Computed values

CaMoO3 (Cmcm, orthorhombic); r2SCAN+U; density 4.67 g/cm³; energy above competing phases 267 meV/atom; vs expt.: CaMoO3 (perovskite type, Pnma): density = 5.171 g/cm³ (X-ray cell volume)
Ba2LaTi3H3O6 (P63/mmc, hexagonal), non-spin-polarized; r2SCAN meta-GGA; density 5.63 g/cm³; cohesive energy 5.53 eV/atom; states at Fermi level 0.505 per eV per atom
Mg3Ni2Fe7O15F (R3m, rhombohedral); r2SCAN meta-GGA; density 4.67 g/cm³; energy above competing phases 94 meV/atom; cohesive energy 5.13 eV/atom
AcSbS3 (C2/c, monoclinic); r2SCAN+rVV10; density 5.54 g/cm³; energy above competing phases 3 meV/atom; cohesive energy 4.61 eV/atom
CuGe2N3 (Cmc21, orthorhombic); r2SCAN meta-GGA; density 6.19 g/cm³; cohesive energy 4.36 eV/atom
LaTiRuO6 (P312); r2SCAN meta-GGA; density 5.34 g/cm³; energy above competing phases -11 meV/atom; cohesive energy 6.19 eV/atom
ScNbO4 (Pnc2, orthorhombic); r2SCAN+U; density 4.78 g/cm³
CoGa2VTe6 (R-3m, rhombohedral); r2SCAN+rVV10; density 6.23 g/cm³; energy above competing phases 55 meV/atom; cohesive energy 3.43 eV/atom; states at Fermi level 0.30 per eV per atom
BaGeSi (Pnma, orthorhombic); r2SCAN meta-GGA; density 4.37 g/cm³; energy above competing phases 12 meV/atom; cohesive energy 4.06 eV/atom
Ca2FeRh4B4 (Fmmm, orthorhombic); DFT (PBEsol); density 6.94 g/cm³; energy above competing phases 49 meV/atom; states at Fermi level 0.31 per eV per atom
BaCaPd2O5 (P-1, triclinic); r2SCAN meta-GGA; density 5.57 g/cm³; energy above competing phases 101 meV/atom; cohesive energy 4.65 eV/atom
GdV (Pm-3m, cubic); r2SCAN meta-GGA; density 7.29 g/cm³; energy above competing phases 190 meV/atom; cohesive energy 4.16 eV/atom; states at Fermi level 0.94 per eV per atom